DFT results

Formula & Symmetry & System & Method & Remark & Result \\
\hline
LiScC2O6 & R-3, #148 & neutral C vacancy defect, supercell size: 30 atoms & r2SCAN+D3(BJ) & - & total spin moment per cell 2 Bohr magnetons; highest spin moment of any atom 0.652 Bohr magnetons \\
SnTeS4 & Pmn2_1, #31 & sheet, 3 monolayers & HSE06+D3(BJ) & doubtful & electron effective mass m* 0.42 m₀ \\
Hf3NbAl2 & P-3m1, #164 & - & DFT-PBEsol & - & near-Fermi-level density of states (DOS, window half-width ≈ 0.2 eV) 0.872 states/eV per atom; G_Hill 60.54 GPa; VRH Young's modulus 157.0 GPa; stiffness matrix element C11 223.2 GPa; stiffness matrix element C12 104.3 GPa; stiffness matrix element C13 71.68 GPa \\
NbSe5 & - & sheet & DFT-HSE06 & - & near-Fermi-level density of states (DOS, window half-width ≈ 0.4 eV) 0.235 states/eV per atom \\
Ba2HgO3 & C2/c, #15 & - & DFT-PBEsol & doubtful & hole effective mass (harmonic mean over directions) 2.077 m₀ \\
TiSn3S2Se6 & - & sheet & DFT-r2SCAN & - & CBM depth below vacuum 5.90 eV \\
Ba2Pb2TaNb3O12 & I4mm, #107 & - & PBEsol+DMFT & - & largest persistent d-electron local moment in the paramagnet 0.287 Bohr magnetons; maximum equal-time d-shell moment 1.536 Bohr magnetons; quasiparticle mass renormalisation 1.254 \\
CsKS & Pnma, #62 & - & TASK & doubtful & hole effective mass (harmonic mean over directions) 2.241 m₀ \\